Cs₃PS₃ [R3m], [1-100] axis strained uniaxially by -0.75%; r2SCAN meta-GGA (remark: without LO-TO splitting); maximum zone-center phonon frequency (no LO-TO splitting) 447 cm^-1
Ta₄MoPd [P4/mmm]; EAM (force field); mean atomic volume 17.5 Å^3/atom
Hf₂TiRh₉ [P-3m1]; r²SCAN+SOC; mean density of states in a window of roughly ±0.4 eV centred on EF 0.848 states/eV per atom
W₃Rh [Fm-3m]; DFT (PBEsol); elastic tensor component C44 136.1 GPa; intraband plasma frequency ωp (isotropic average) 5.352 eV; orientation-averaged ρλ product 6.832 10⁻¹⁶ Ω m²; VRH Poisson's ratio 0.426
TaGe2 [Fddd]; HSE06 hybrid DFT (remark: without LO-TO splitting); maximum zone-center phonon frequency (no LO-TO splitting) 282 cm^-1
HgZn₃S₂Se₂ [P3m1]; HSEsol; computed minimum direct band gap 1.671 eV
BaIrSiO₆ [P312], [11-20] axis strained uniaxially by -1%; r2SCAN meta-GGA; computed Eg 0.00 eV
In₂AlGaN₃Sb [Pm]; HISS; mean density of states in a window of roughly ±0.4 eV centred on EF 0.084 states/eV per atom; alloy formation enthalpy from the Pm parent compounds In₂Ga₂N₃Sb and In₂Al₂N₃Sb 12.18 meV/atom